ωB97X-D3(BJ) run on gas-phase metathesis CpNi(C₃H₅) + BCl3 → CpNiCl + BCl2CH2CHCH2 finished: length of the reacting Ni–C bond in the first reactant = 1.94 Å, first-reactant Mayer bond order for the Ni–C bond that undergoes reaction = 1.96, Hirshfeld stockholder charge of the first reactant's nickel atom = 0.10 e, length of the reacting B–Cl bond in the second reactant = 1.74 Å, Mayer bond order of the reacting B-Cl bond in the second reactant = 1.33, Hirshfeld charge of the boron atom in the second reactant = 0.16 e
ωB97X-D3(BJ) run on gas-phase ligand exchange Ni(CH2CHCH2)Cp + In(CH3)3 → Ni(CH3)Cp + In(CH2CHCH2)(CH3)2 finished: length of the reacting Ni–C bond in the first reactant = 1.94 Å, first-reactant Mayer bond order for the Ni–C bond that undergoes reaction = 1.96, Hirshfeld stockholder charge of the first reactant's nickel atom = 0.10 e, length of the reacting In–C bond in the second reactant = 2.15 Å, Mayer bond order of the reacting In-C bond in the second reactant = 1.03, Hirshfeld charge of the indium atom in the second reactant = 0.60 e